Computed values

TaV2 (P63/mmc), (10-10) surface, 13.1 Å film | DFT-PBEsol | density of states within about 0.2 eV of the Fermi energy: 1.039 states/eV per atom
orthorhombic niobium cobalt ruthenium silicide (Nb₃CoRu₂Si₃) (Amm2) | rSCAN | density of states within about 0.4 eV of the Fermi energy: 0.702 states/eV per atom
monoclinic zinc molybdenum oxide (Zn₃Mo₂O₉) (P2₁/m), vanadium incorporated on the molybdenum sublattice (site 1 of 2), on 1 of 4 sublattice sites | DFT-PBEsol | total magnetic moment per cell: 0.968 μB | largest on-site spin moment: 0.153 μB
HfNbCSn (P-3m1), (11-20) surface, 8.2 Å film | DFT-PBEsol | density of states within about 0.2 eV of the Fermi energy: 0.563 states/eV per atom
rhombohedral scandium hafnium nitride (ScHf₄N₅) (R3̄m), neutral vacancy on the nitrogen sublattice (site 3 of 3), pure-element reservoirs, 30-atom supercell | DFT-HSE06 (remark: doubtful: it includes the strain energy of another functional's geometry) | ΔE_f: 3.92 eV
rhombohedral silver lead tin chloride (Ag₂PbSnCl₆) (R3), neutral silver on the chlorine site (site 2 of 2), pure-element reservoirs, 30-atom supercell | DFT (LDA) (remark: doubtful: it includes the strain energy of another functional's geometry) | ΔE_f: 3.25 eV
trigonal lanthanum gold arsenide (LaAuAs) (P3m1), neutral vacancy on the lanthanum sublattice, pure-element reservoirs, 27-atom supercell | SevenNet-l3i5 (machine-learned potential) | ΔE_f: 2.95 eV
hexagonal Sr-Pt-Zn compound SrPtZn (P6₃/mmc), magnesium incorporated on the zinc sublattice, on 1 of 8 sublattice sites | DFT-r2SCAN | substitution energy: 0.28 eV